| Compound | Space group | System | Method | Result |
|---|---|---|---|---|
| ordered Mg0.5Zn0.5O | P-4m2 | +1.2% biaxial strain in the (100) plane | rigid-ion Morse (force field) | ΔE vs. the undeformed cell 2.207 meV atom⁻¹; average of the two in-plane principal stresses (tension taken as positive) 2.499 GPa |
| GePtTa | P4/nmm | at 4 GPa | r2SCAN | electronic density of states near the Fermi level (within about 0.2 eV) 0.641 states/eV per atom |
| Co2Pd | Immm | -3% biaxial strain in the (001) plane | PBEsol | longest center-to-vertex distance in the Pd coordination polyhedron 2.604 Å; out-of-plane strain ε⊥ for the (001) orientation 3.391 % |
| GeSi3TaW3 | Pmm2 | - | PBEsol | volume per atom 15.0 Å3/atom |